| Compound | Space group | System | Method | Remark | Result |
|---|---|---|---|---|---|
| α-In₂Se₃-type monolayer Ga₂SSe₂ (S-Ga-Se-Ga-Se, bottom to top) | - | polarization-flipped form with the fourfold metal on top, at the lattice of the polar form with the fourfold metal at the bottom | DFT (LDA) | not checked against measurements | change in electrostatic potential from the vacuum below to the vacuum above 1.502 V |
| bare Ru(10-10) | - | ordered monolayer of the amine C6H7N (R-NH2 → RNH2*, R = phenyl), 3.49 molecules per nm², 2 per cell | r²SCAN+rVV10 on rev-vdW-DF2 geometries | not checked against measurements | work function of the bare surface 4.83 eV |
| reaction Ir(CH2CHCHCH2)(Cp)* + O* → Ir(cyclo[CCHCHCHCH])(CH2CHCHCH2)* + OH* on Ir(100) | - | - | optB88-vdW//rev-vdW-DF2 | the same calculation in rev-vdW-DF2 missed its lab check | transition-state energy relative to the separately adsorbed reactants 0.17 eV |
| paraguanajuatite (bismuth(III) selenide) | - | Co_Bi | r²SCAN+rVV10 | this charge state isn't settled | Bader charge of the Co atom in charge state 0 0.70 e |
| CuBe | No. 221 | cleavage along the (100) plane, complementary Cu- and Be-terminated surfaces, initial interplanar distance 1.34 Å at the cleavage plane | DFT-r2SCAN | - | broken-bond density 84.1 per nm²; longitudinal elastic constant normal to the plane 210 GPa |
| amorphous ternary oxide containing indium and gallium in a mole ratio of 1 to 5 | - | O atom (neighbours Ga at 1.77 Å (which has 4 O), Ga at 1.82 Å (3 O); 2.96 Å from the defect) at an O vacancy (charge 0; the missing O was bonded to 3 Ga; nearest metals Ga at 1.5 Å, Ga at 1.5 Å, Ga at 3.4 Å, Ga at 3.7 Å and Ga at 3.7 Å) | r²SCAN with half a core hole | such values missed their lab check; a learned potential made the glass; includes a lasting rearrangement of the glass | O K-edge NEXAFS onset shift referenced to the same atom without the defect -0.71 eV; E_centroid(with defect) − E_centroid(without defect) for the same atom's O K-edge absorption -0.10 eV |
| aqueous conversion of [Hf(C6H4O2)2(H2O)3] (distorted pentagonal bipyramidal, singlet, ligand bound by 4 phenolic O) to [Hf(C6H4O2)(C6H5O2)(OH)(H2O)3] (pentagonal bipyramidal, singlet, ligand bound by 3 phenolic O, protonated at phenolic O) | - | balanced by liquid water; ligand, in any protonation state: catecholate | LC-ωPBE-D3(BJ)/SMD//B3LYP-D4 with no outer waters | not checked against measurements | ΔG° at 25 °C 12.7 kJ/mol |
| amorphous Ga-Zn oxide (Ga:Zn = 1:1) | - | O atom (bonded to 2 Ga and 1 Zn; 2.61 Å from the defect) at an O vacancy holding one H (charge +1; as H on metal; the missing O was bonded to 2 Ga and 1 Zn; nearest metals Ga at 1.6 Å, Ga at 2.0 Å, Zn at 2.5 Å, Zn at 3.1 Å and Zn at 3.3 Å) | DFT-r2SCAN | such values missed their lab check; a learned potential made the glass; the sign means little, as η is near 1 | nuclear quadrupole coupling constant C_Q of ¹⁷O 4.86 MHz; asymmetry parameter η of the electric field gradient tensor 0.90 |
| interstitial O near the interface of amorphous HfO2 on amorphous InGaZn4O7 | - | 0.5 Å into the amorphous InGaZn4O7 from interface 1, bonded to 2 O at charge +2, bonded to 2 Hf + 1 Zn at charge -2 | HISS | one site in one model; the defect moves or rebonds away from this site; its depth differs with its charge; the same calculation in HSE06 missed its lab check | thermodynamic transition level ε(+2/0) relative to the valence band maximum of amorphous InGaZn₄O₇ 1.43 eV |
| monoclinic HfO2(010) between Pt(111) electrodes | - | Hf atom (bonded to 5 O at 1.99 to 2.25 Å, 1 F at 2.11 Å and 1 Pt at 3.20 Å; bonded to the added F; 3.0 Å into the monoclinic HfO2(010) from the electrode's outer plane) at F on O's site (2.4 Å into the monoclinic HfO2(010) from the electrode's outer plane) in a stack | DFT-r2SCAN | one small model of the interface | q_Bader(Hf) in the ground state 2.67 e; increase in electron population on the core-hole atom from states within about 1 eV of the Fermi energy 0.18 |
| α-quartz silicon dioxide | - | Zr_Si-Oᵢ associate, charge -1, spin 1/2, about C1 symmetry, nucleus: Zr with 5 O at 1.95 to 2.06 Å, part of the defect, 2.06 Å from the atom with the most spin | PBEsol on HSE06 geometries | the isotropic part is numerically unsure by about 3 MHz; the isotropic part lacks core polarization | ⁹¹Zr Fermi contact term A_iso 18.9 MHz |
| reaction of OH⁻ with the SiGe oxide model cluster Ge(OH)₂F-OSiH₃ in water that breaks the Ge–O bond | - | associative attack at 1 molar etchant, with 3 more water molecules included explicitly | ωB97M-V/SMD//B3LYP-D4 | this method missed its lab check | electronic energy of the fourth transition structure (breaking of the Ge–O bond) measured from the reactants at infinite separation -91.1 kJ/mol |